Calculated properties

PBEsol run on ZrO2:Mg (Pca2₁, 3.12% cation-site substitution, 1.56% of O sites vacant for charge balance), (111) film with εxx = εyy = -3% in the film plane, one quasirandom Zr31MgO63 supercell, monodomain, index 1 for the long axis, index 3 for the polarization direction relative to fluorite (remark: not checked against measurements) finished: piezoelectric constant d33,f of a clamped film (along its normal) = -5.24 pm/V
PBEsol ΔSCF on r²SCAN+rVV10 geometries run on clean Cu(111) surface, surface Cu atom (bonded to 9 Cu, and to O of the adsorbate; 0.1 Å above the adsorbate-free surface's top heavy atom; one of 2 alike) beside intact adsorbed MoO2Cl2, at a coverage of 1.14/nm² (remark: its lab check passed, but had no case like this; partly dissociated, with a bond stretched by over 18%; at best metastable, as a reacted form is lower) finished: core-level Cu 2p3/2 binding energy (from the Fermi level, calibrated to one measured line) = 932.56 eV, core-level Cu 2p3/2 binding-energy shift (relative to the substrate's own line) = -0.25 eV